DFT results

Q: What does DFT (r2SCAN) give for CaCrS2 (space group P4/nmm)?
A: The magnetic moment is 1.00 μ_B/atom.

Task: estimate the DFT (r2SCAN) result for Ba₅V₅O₁₄ (space group P3̄m1, #164) (at 4 GPa).
Answer: magnetic moment 0.29 μ_B/atom